{"compound": "InGaZnO4 in the amorphous phase", "system": "In atom (bonded to 6 O; 3.79 Å from the defect) at an O vacancy holding one H (charge +1; as H on metal; the missing O was bonded to 3 In and 1 Ga; nearest metals Ga at 1.9 Å, In at 2.2 Å, In at 2.4 Å, In at 2.6 Å and Ga at 3.6 Å)", "method": "r2SCAN", "remark": "not checked against measurements; a learned potential made the glass; without the cell's charged background, about 0.2 eV higher per unit of positive charge; with the core hole its sign may differ", "initial-state In 1s core-level shift (CLS) from the mean In binding energy in the defect-free film [eV]": -0.25, "In 1s binding energy shift in the initial-state approximation, relative to the same atom without the defect [eV]": 0.05}